DFT results

compound; symmetry; method; ΔH_f [eV per atom]
PbTi2GeO6; P4mm; LAK; -2.56